First-principles data

| Crystal | System | Method | Remark | Result |
|---|---|---|---|---|
| rutile GeO2 | complex formed by a germanium-site vacancy and a silicon atom occupying a germanium lattice site, charge -2, spin 1, about C1 symmetry, nucleus: Si with 6 O at 1.76 to 1.81 Å, part of the defect, 5.4 Å from the atom with the most spin | DD-PBE0 on HSE06 geometries | - | site spin magnetisation (Voronoi-cell integration) -0.010 electrons |
| polar orthorhombic (Pca21) HfO2 with Y on 6.25% of the cation sites and H on 3.12% of the anion sites | stress-free, one quasi-random Hf30Y2O62H2 cell, single domain, axis 1 the long one and 3 along the polarization as counted from fluorite | HSE | not checked against measurements | stress-form piezoelectric constant (e33) -1.21 C/m²; stress-form piezoelectric constant (e31) -1.69 C/m²; stress-form piezoelectric constant (e32) -1.35 C/m²; stress-form piezoelectric constant (e15) -0.27 C/m²; stress-form piezoelectric constant (e24) 0.49 C/m² |
| Sn diffusion along the coincidence interface of Cu(111) with Al-terminated α-Al2O3(0001) | periodic interface cell with 13:4 surface cells, 13.9° between the lattices, Al2O3 strain -4.2% × -4.2% | GGA-PBEsol | the same calculation in r2SCAN missed its lab check; an idealized interface; the cell's two interfaces act on each other across the thin layer | energy of substitutional Sn relative to the lowest-energy Sn configuration there 0.25 eV |
| the reaction RhCl(PF3)2* + Al* → Rh(PF3)2* + AlCl* on Rh(100) | - | harmonic transition-state theory on rev-vdW-DF2 | this method missed its lab check on barriers; a bond is so stretched that an adsorbate may be little more than its pieces; the barrier may be far too high, as the path may not begin at the reactant's lowest pose | common logarithm of the rate constant of the forward reaction in s⁻¹ per site, at 200 °C and unit coverages 7.7; common logarithm of the rate constant of the forward reaction in s⁻¹ per site, at 300 °C and unit coverages 8.5; common logarithm of the rate constant of the forward reaction in s⁻¹ per site, at 400 °C and unit coverages 9.1 |
| a-Ga2O3 | Ga atom (neighbours O at 1.82, 1.84, 1.85 and 1.91 Å; nearest metal Ga at 2.89 Å; 3.97 Å from the defect) at an O vacancy holding one H (charge 0; as H on metal; the missing O was bonded to 3 Ga; nearest metals Ga at 1.8 Å, Ga at 2.3 Å, Ga at 2.8 Å, Ga at 3.1 Å and Ga at 3.6 Å) | LAK on r2SCAN geometries | not checked against measurements; a learned potential made the glass; the isotropic part lacks core polarization; this form is never the stable one in HSE06 | isotropic hyperfine coupling a_iso of gallium-69 235 MHz; smallest-magnitude principal value of the ⁶⁹Ga hyperfine tensor 227 MHz; intermediate-magnitude principal value of the ⁶⁹Ga hyperfine tensor 227 MHz; ⁶⁹Ga hyperfine coupling A_zz (largest-magnitude principal value) 251 MHz |
| amorphous In-Ga oxide (In:Ga = 1:1) | O atom (bonded to 1 In and 2 Ga; 2.70 Å from the defect) at interstitial H (charge -1; as H on metal; nearest metals Ga at 1.8 Å, In at 1.9 Å, In at 3.0 Å, In at 3.6 Å and In at 3.7 Å) | r²SCAN | not checked against measurements; a learned potential made the glass; usually not the lowest form at this charge; includes a lasting rearrangement of the glass; without the cell's charged background, about 0.2 eV higher per unit of positive charge; with the core hole its sign may differ | initial-state ΔBE(O 1s) vs. the O mean in the defect-free film -0.16 eV; O 1s binding energy shift in the initial-state approximation, relative to the same atom without the defect 0.27 eV |
| gaseous SnCl3(NEtMe) | name: trichloro(ethylmethylamido)tin | binary-encounter-Bethe (BEB) theory on G0W0 levels//ωB97X-D3(BJ) | this method missed its lab check | total electron ionization (EI) cross-section maximum 24.5 Å² |
| amorphous In-Zn-O with In:Zn = 2:1 | O atom (bonded to 2 In and 1 Zn; 3.32 Å from the defect) at an O vacancy with one H 2.7 Å away (charge -1; as H on metal; the missing O was bonded to 3 In and 1 Zn; the metals nearest to the vacant site are In at 1.5 Å, In at 2.1 Å, Zn at 2.2 Å, In at 2.4 Å and In at 3.7 Å) | r²SCAN | not checked against measurements; a learned potential made the glass; it may ionize in a larger cell; metals trap two of the electrons, and in HSE06 such forms are almost never as stable as charge +1; without the cell's charged background, about 0.2 eV higher per unit of positive charge; with the core hole its sign may differ | initial-state ΔBE(O 1s) vs. the O mean in the defect-free film -0.22 eV; O 1s binding energy shift in the initial-state approximation, relative to the same atom without the defect -0.24 eV |